Calculated properties

Within PBEsol, a neutral Nb-on-Hf antisite in HfNb2VC4 (space group I4/mmm) (32-atom cell, from the pure elements) is found to have a formation energy E_f of 0.61 eV. Cd incorporated on the Zn sublattice in wurtz-stannite Cu2ZnSiS4 (on 1 of 4 sublattice sites) was studied in r2SCAN+D3(BJ), where its ΔE_sub equals 0.39 eV.